Simulation summary

Task: estimate the ωB97X-D3(BJ) result for the gas-phase protolysis Sb(N(CH3)2)3 + HCOOH → Sb(N(CH3)2)2(HCOO) + HN(CH3)2.
Answer: Sb-O distance (new bond in the first product) 2.09 Å, Sb-O Mayer bond order (new bond in the first product) 0.76, Hirshfeld charge on the Sb in the first product 0.52 e, H-N distance (new bond in the second product) 1.01 Å and H-N Mayer bond order (new bond in the second product) 0.98